First-principles data

Formula & Space group & System & Functional & Remark & Result \\
\hline
baddeleyite-type HfO2 & - & Pb atom occupying a Hf lattice site, net spin 0 μB at charge 0 and 1 μB at charge -1 & HISS & one charge is never the lowest (negative U); the host also self-traps holes; such values missed their lab check & 0 K emission peak width (FWHM) for capture of a VBM hole by the -1 charge state 0.62 eV \\
H-passivated Si(001)-(2×1) with −1.5% biaxial in-plane strain & - & reaction Ge2H6(g) + H* → GeH3* + GeH4(g) (exchange with a surface group; the molecule's Ge atom gives one of its own H atoms to the leaving group, and takes the surface's) at a surface Si atom, 2.29 nm² cell & ωB97M-V//r²SCAN+rVV10 with a CCSD(T) cluster correction & not checked against measurements & adsorption energy prior to reaction, negative for binding -0.45 eV; net reaction energy including product desorption, from separated reactants to separated products -0.17 eV; reaction energy from separated reactants to adsorbed products, before desorption -0.38 eV; product desorption energy 0.20 eV \\
SiH2I2 bound to the Si-terminated (210) face of HfSi (unit cell with b < c < a) & - & - & optB88-vdW//rev-vdW-DF2 & the same calculation in rev-vdW-DF2 missed its lab check; some starts fell apart, so it may be short-lived & energy of adsorption (negative = exothermic) -2.00 eV; reaction energy to form it from the gases HI, SiH4 and H2 -3.37 eV \\
gaseous phenol & - & O atom (bonded to H and C), isolated molecule & HSE06 ΔSCF on r²SCAN+rVV10 geometries & - & O 1s core-electron binding energy (CEBE) relative to vacuum after calibration to a single measured line 539.32 eV; O 1s BE shift from O with 2 bonded H neighbors in H2O vapor -0.58 eV \\
gaseous MoF6 & - & from the crystal with space group Pnma, 4 formula units per primitive cell & rev-vdW-DF2 & - & μ 0.00 D; lowest harmonic wavenumber 122 cm⁻¹; d_avg(Mo–F) 1.847 angstrom \\
the reactant complex of the gas-phase abstraction Ti(N(CH3)2)4 + H → Ti(CH3NCH2)(N(CH3)2)3 + H2 & - & doublet & PW6B95-D3(BJ)//ωB97X-D3(BJ) & not checked against measurements & enthalpy minus the summed enthalpies of the isolated reactants, all at 298 K -31.5 kJ/mol \\
reaction Ir(EtCp)(cod)* → Ir(cyclo[CCH2CH2CHCHCH2CH2CH])(EtCp)* + H* on Ir(111) precovered with 5.6 NH per nm² & - & 1.61 nm² cell, cod: 1,5-cyclooctadiene & optB88-vdW//rev-vdW-DF2 & the same calculation in rev-vdW-DF2 missed its lab check on clean surfaces' barriers; the layer has a lower arrangement that the search missed; the layer rearranges into a higher form than its reference, and a lower one may exist; the search may have missed a lower arrangement of the layer; any barrier to entering the layer is left out & apparent activation energy relative to the gas-phase reactant 0.04 eV \\
wurtzite AlN & P63mc & interstitial Ni & HSE06 hybrid DFT & a lower state may be missing; this method missed its lab check & most positive thermodynamically stable charge state 2 e \\
bare NiAl (110) substrate & - & surface Al atom (bonded to 6 Ni and 2 Al, and to Cl of the adsorbate; 0.2 Å above the adsorbate-free surface's top heavy atom; one of 2 alike) beside intact adsorbed GaCl3, coverage 1.08 per nm² & RPBE ΔSCF on r²SCAN+rVV10 geometries & its lab check passed, but had no case like this; at best metastable, as a reacted form is lower & Al 2p3/2 binding energy shift relative to the substrate peak 0.48 eV \\
Br atom elimination from MoBr2(CO) upon gas-phase electron capture to leave the MoBr(CO)⁻ anion & - & - & CCSD(T)//ωB97X-D3(BJ) & not checked against measurements & 0 K thermochemical limit for the reaction 1.36 eV \\
silanol-terminated SiO2(101) in the α-cristobalite structure, α_OH = 4.9 OH/nm² (single silanols only) & - & reaction O-HfCl3* + NH3 → O-HfCl2(NH2)* + HCl (co-reactant's ligand exchange; following O-H* + HfCl4 → O-HfCl3* + HCl; the grafted Hf is bonded to one O and one OH of the surface), 1.63 nm² cell & rev-vdW-DF2//r²SCAN+rVV10 & not checked against measurements & adsorption energy prior to reaction, negative for binding -1.15 eV; net reaction energy including product desorption, from separated reactants to separated products 0.84 eV; energy of the separated products relative to the separated reactants, at the best site found 0.77 eV; reaction energy from separated reactants to adsorbed products, before desorption 0.52 eV; product desorption energy 0.32 eV \\
surface reaction CHCHCHCHC* → CCHCHCHC* + H* on the Al-terminated γ-TiAl(110) surface & - & - & rev-vdW-DF2 & not checked against measurements & reaction energy relative to isolated adsorbed species, without coadsorbate interactions -0.49 eV \\
gas-phase reaction CH2CCHC(CH2)OH → CH2CCHCCH + H2O & - & - & optB88-vdW//PBE0-D3(BJ) & not checked against measurements & enthalpy of reaction at 298 K 138.6 kJ/mol \\
gas-phase reaction Pt(CH3)2(CO)2 → Pt(CO)2 + C2H6 & - & - & PBE0-D3(BJ) & not checked against measurements & enthalpy of reaction at 298 K -6.9 kJ/mol; Δ_rS(298 K, 1 bar) 131 J/(mol K) \\
a-InGaZnO4 (cooling rate 270 K/ps) & - & In atom (bonded to 5 O and 1 H; to 6 O without the defect; 2.29 Å from the defect) at an O vacancy holding one H (charge -1; as H on metal; the missing O was bonded to 2 In and 2 Zn; nearest metals Zn at 1.8 Å, In at 2.1 Å, Zn at 2.1 Å, In at 2.4 Å and Ga at 3.3 Å) & LAK on r²SCAN geometries & such values missed their lab check, which had only other elements; a learned potential made the glass; it may ionize in a larger cell; metals trap two of the electrons, and in HSE06 such forms are almost never as stable as charge +1 & indium-115 quadrupolar coupling C_Q 280 MHz \\
H3PO4-assisted hydrolysis of the Si–N bond in the silicon nitride cluster model Si(NH2)F2-N(SiH3)2 in aqueous solution & - & 3 further explicit waters, etchant at 1 mol/L, associative path & ωB97M-V/C-PCM//B3LYP-D4 & this method missed its lab check & free energy of the pre-reaction complex with respect to the isolated reactants at 25 °C 54.9 kJ/mol; free-energy difference at 25 °C (first intermediate, an adduct, minus separated reactants) 12.7 kJ/mol; second-intermediate free energy referenced to the free reactants (adduct, 25 °C) -10.4 kJ/mol; ΔG(TS3, Si–O formation) vs. separated reactants at 25 °C 9.6 kJ/mol; relative free energy ΔG of the adduct INT3 at 25 °C with the separated reactants as reference -17.9 kJ/mol; free energy of the fourth transition state (Si–O bond breaking with hydrogen transfer) with respect to the isolated reactants at 25 °C -0.6 kJ/mol \\
second transition state in the aqueous cleavage of the Mo-O bond of MoO2(OH)-OMoO2OH (a cluster model of MoO3) by HF2⁻ with NH4⁺ & - & 3 further explicit waters, etchant at 1 mol/L, its parts already together, a path on which the metal first binds the new group; at this point: Mo-O breaks and 2 H transfers & ωB97M-V/SMD//B3LYP-D4 & - & Wiberg bond order between the central Mo and the leaving O 0.08; central Mo atomic charge (IAO) 1.92 e; IAO-derived partial atomic charge on the O being displaced -0.79 e \\
gaseous YCl3(NH3) & - & name: amminetrichloroyttrium & binary-encounter-Bethe (BEB) theory on Hartree-Fock orbitals with an ωB97M-V threshold & not checked against measurements; Hartree-Fock's electronic state may differ from DFT's & k_ion (Maxwellian electrons, k_BT = 2 eV) 3.1e-16 m³/s; k_ion (Maxwellian electrons, k_BT = 3 eV) 3e-15 m³/s; k_ion (Maxwellian electrons, k_BT = 5 eV) 2.2e-14 m³/s; k_ion (Maxwellian electrons, k_BT = 10 eV) 1.1e-13 m³/s \\
Ru(0001) slab with an ordered (2×2) overlayer of O adatoms in threefold hcp positions (¼ monolayer) & - & surface O atom (bonded to 3 Ru, and to Si of the adsorbate; 0.2 Å above the adsorbate-free surface's top heavy atom) beside intact adsorbed Si2Cl6, coverage 0.99 per nm² & r²SCAN+rVV10 & at best metastable, as a reacted form is lower & min. O-Ru bond distance 2.11 angstrom; longest O–Ru bond length 2.17 angstrom; oxygen–silicon bond distance to the adsorbate 1.78 angstrom \\
anatase (TiO2) & - & Mn atom occupying a Ti lattice site & r2SCAN meta-GGA & this charge state isn't settled & shortest Mn–O separation, defect charge +2 1.77 angstrom; displacement of Mn from the lattice site in charge state +2 0.09 angstrom \\
reaction I2* → 2 I* on tetragonal MoSi2(112) & - & - & non-spin-polarized r²SCAN+rVV10//rev-vdW-DF2 & the same calculation in rev-vdW-DF2 missed its lab check; these minima needn't be the lowest & activation barrier of the forward step, referenced to the local minimum just before the saddle point 0.049 eV; barrier of the reverse reaction from the nearest minimum on the product side of the transition state 2.066 eV \\
CH3CH2OH* → CH3CH2O* + H* on Mo(110) already carrying 10.7 × 10¹⁴ F adatoms/cm² & - & 1.12 nm² cell & rev-vdW-DF2 & not checked against measurements; the layer has a lower arrangement that the search missed & reaction energy relative to isolated adsorbed species, without coadsorbate interactions -1.08 eV \\
I in place of one Pd atom 2.3 Å below the Pd(111) surface & - & - & rev-vdW-DF2 & this method missed its lab check on pure metals & substitution energy of I for Pd (I referenced to gas-phase HI minus ½ H2, Pd to solid Pd) 0.10 eV; ΔE_seg (this site minus the equivalent site at 4.5 Å depth) -0.11 eV \\
TiSi2 & Cmcm & Ge on Si's site, the 4c Si site whose nearest neighbor is Si at 2.51 Å & PBEsol + defect scattering theory & not checked against measurements & Δρ_0,avg/c in the dilute limit 0.535 μΩ cm per at.% \\
gas-phase dissociation InH(NMe2)⁻ → InH⁻ + NMe2 & - & - & ωB97M-V//ωB97X-D3(BJ) & not checked against measurements & ΔE_diss(0 K) 2.46 eV \\
hydroxylated bixbyite In2O3(111), with 3.4 bridging OH per nm² & - & reaction O-H* + SiMe3(NMe2) → O-SiMe3* + HNMe2 (first ligand exchange), 1.78 nm² cell & r²SCAN+rVV10 & - & Si-O internuclear distance across the new bond in the optimized product structure 1.69 angstrom \\
wurtzite-structure GaN with 4.17% of its cation sites occupied by Y & - & stress-free, one quasi-random Ga46Y2N48 cell, single domain & r²SCAN+rVV10 & not checked against measurements & piezoelectric stress coefficient e33 0.92 C m⁻²; piezoelectric stress coefficient e31 -0.47 C m⁻²; piezoelectric stress coefficient e15 -0.33 C m⁻²; substrate-clamped piezoelectric coefficient (e31,f) -0.73 C m⁻² \\
a 4-atom In cluster on TiN(111), with a full layer of O in the places of the next N & - & lowest heaped or upright form & r²SCAN+rVV10 & an idealized termination & closest In···In contact within the cluster 3.15 angstrom; shortest bond length to surface O 2.23 angstrom; net Bader charge of the cluster 2.86 e; Σm_Hirshfeld over the cluster atoms (spin only) 0.0 μ_B; binding energy of the cluster to the surface, relative to the free cluster in the same frozen geometry (positive if bound) 4.64 eV \\
disordered RuO2/Ru(0001) with 3.8 OH nm⁻², a stand-in for ruthenium's native oxide & - & reaction pyridine → C5H5N* (in which its C bonds to the surface's O), 1.57 nm² cell, gas at 10 Pa & transition-state theory on optB88-vdW//r²SCAN+rVV10 & r2SCAN+rVV10 missed its lab check on sticking probabilities; a higher saddle may lie on the way; includes a rearrangement of the surface; its electronic state is in doubt; one patch of a glass that a learned potential made; with estimated vibrations & log10 of the surface reaction rate constant relative to the adsorbed state, k in s⁻¹, T = 250 °C -5.5 \\
gaseous ScHCl2 & - & name: dichlorohydridoscandium & PBE0-D3(BJ)//ωB97X-D3(BJ) & not checked against measurements & vertical IP 10.57 eV; adiabatic ionization potential with rearrangement of the cation 9.09 eV; electron affinity (vertical) 1.34 eV; adiabatic electron affinity EA_ad 1.55 eV; first VDE of the corresponding monoanion 1.82 eV \\
displacement of one H2O from [Pt(H2O)4]²⁺(aq) by C6H4N3⁻(aq) to form [Pt(C6H5N3)(OH)(H2O)2]⁺(aq) & - & ligand, in any protonation state: benzotriazole & ωB97M-V/C-PCM//B3LYP-D4 with no outer waters & the same calculation in ωB97M-V/SMD missed its lab check & log K for binding at 25 °C 31.2 \\
AlCl2I/Al3Sc(111) with mixed Al/Sc termination & - & - & rev-vdW-DF2 & this method missed its lab check on binding energies; some starts fell apart, so it may be short-lived & harmonic ΔG_ads at 200 °C, 10 Pa -0.89 eV; harmonic ΔG_ads at 300 °C, 10 Pa -0.64 eV; harmonic ΔG_ads at 400 °C, 10 Pa -0.38 eV \\